First-principles data

hexagonal La2O3 [P-3m1], Si on La's site next to interstitial H, charge +1, spin 1/2, about C1 symmetry, nucleus: La with 7 O at 2.34 to 2.75 Å, 6.74 Å from the atom with the most spin
functional: PBEsol on HSE06 geometries
remark: hardly checked against measurements for such a metal; this charge is never the stable one; probably depends on the cell's size; the orbital term is left out, and may be large; the isotropic part lacks core polarization
isotropic ¹³⁹La hyperfine coupling a: 25.9 MHz
axial ¹³⁹La hyperfine coupling b (A∥ = a + 2b): -0.36 MHz